Simulation summary

Crystal, Space group, Case, Functional, Remark, Result
rhombohedral bismuth, R-3m, isolated Ba impurity, r²SCAN+rVV10, it replaces Bi, solution energy relative to the elemental solute -1.13 eV; ΔH_soln (at solute saturation) 1.32 eV; ΔV 4.9 Å³ per solute atom
titanium dioxide, -, "diffusion of oxygen-site fluorine via oxygen vacancies, rutile, q=+3", CCSD(T) embedded in RPA+, "The guest and the vacancy have formal charges of one sign, so they may repel, and be kept together only by the definition; this method missed its lab check", migration barrier in all three dimensions 1.39 eV
wurtz-stannite Li2CdSiS4, -, "silicon vacancy (VSi), at the allowed chemical potentials that minimize its formation energy", r²SCAN with HSE06 band edges, further charges may be stable, charge-state -3 formation energy (EF at the VB maximum) 9.99 eV; charge-state -4 formation energy (EF at the VB maximum) 13.41 eV
kermesite (antimony oxysulfide), -, "substitutional fluorine on the oxygen site (FO), Wyckoff position 2i (0.03, 0.4, 0.07), at the chemical potential limit that most favours the defect", r²SCAN+rVV10 with HSE06 band edges, further charges may be stable, charge-state +1 formation energy (EF at the VB maximum) -0.94 eV; charge-state 0 formation energy (EF at the VB maximum) 1.01 eV
Ag2CuVTe4, P-42m, "(001) surface, top layer half a layer of Cu, then 2 Te, from the bulk band edges", r²SCAN+rVV10, -, electron affinity 3.84 eV
CaNi5Ge3, P4/mbm, "(001) surface, ending in half a plane of Ca over Ge", r²SCAN, -, displacement of surface calcium atoms away from the middle of the slab -0.29 angstrom
stibnite antimony trisulfide, -, "(201) surface, top layer 2 Sb, then 2 S, 2 S, S (out of SbS), Sb (out of SbS), Sb, half a layer of S and 2 S, from the bulk band edges", HSE, -, electron affinity 4.14 eV
LiCoF4, P2_1/c, "(010) surface, top layer F, then F and LiCo", r²SCAN+U, -, displacement of surface fluorine atoms away from the middle of the slab -0.04 angstrom